First-principles data

According to r2SCAN, Fe replacing Ge in Cu2CdGeSe2Te2 (No. 5) (1 out of 4) has a total magnetic moment per cell of 4 Bohr magnetons and a highest spin magnetic moment among all atomic sites of 3.511 Bohr magnetons.

At the PBEsol level, Mg2ScPd2 (P-3m1) shows an electronic density of states near the Fermi level (within about 0.2 eV) of 0.551 states/eV per atom, a Voigt–Reuss–Hill shear modulus of 31.90 GPa, a VRH Young's modulus of 84.81 GPa, an elastic constant C11 of 129.0 GPa, an elastic constant C12 of 68.09 GPa and an elastic constant C13 of 56.50 GPa.

According to optB88-vdW, Cl replacing S (site 5 of 5) in Mg2Pb5S5Se2 (No. 8) (1 out of 15) has a theoretical HOMO-LUMO gap of 0.000 eV.

At the r2SCAN level, a neutral Li-on-Na antisite defect in NaLiMnS2 (No. 1) (supercell size: 30 atoms) shows a mean outward NN displacement Δr around the defect of -0.009 angstrom and a maximum host-atom displacement of 0.064 angstrom.